Compound & Case & Functional & Remark & Result \\
\hline
α-Al2O3 & point defect Re_Al, charge +1, spin 3/2, about C3 symmetry, nucleus: Al with 6 O at 1.85 to 1.98 Å, 3.53 Å from the atom with the most spin, mean of 3 alike & r²SCAN on HSE06 geometries & the sign means little, as η is near 1 & e²qQ/h of ²⁷Al -1.37 MHz \\
2H-AlN & Mg_Al–Mg_Al pair, charge +1, spin 3/2, about C1 symmetry, nucleus: Al with 4 N at 1.86 to 1.91 Å, 3.74 Å from the atom with the most spin & r²SCAN on HSE06 geometries & - & e²qQ/h of ²⁷Al 4.50 MHz; local spin population from Voronoi analysis -0.002 electrons \\